Calculations on a Zn atom (bonded to 4 O; 3.87 Å from the defect) at an O vacancy (charge +2; the missing O was bonded to 1 In, 1 Ga and 2 Zn; nearest metals Zn at 2.1 Å, In at 2.2 Å, Zn at 2.3 Å, Ga at 2.6 Å and Ga at 3.6 Å) in amorphous InGaZnO4 (cooled at 3 K/ps) with HSE06 on r2SCAN geometries (remark: such values missed their lab check; a learned potential made the glass; includes a lasting rearrangement of the glass) yield a ⁶⁷Zn C_Q of -21.0 MHz.